An O atom (bonded to 1 In, 1 Ga and 1 Zn at 1.86 to 2.16 Å) in non-crystalline InGaZnO4 (non-defective cell, melt-quench realization 7) was studied in r2SCAN (remark: such values missed their lab check; a learned potential made the glass; the sign means little, as η is near 1), where its quadrupole coupling C_Q of ¹⁷O equals -4.27 MHz and its field-gradient asymmetry η equals 0.96.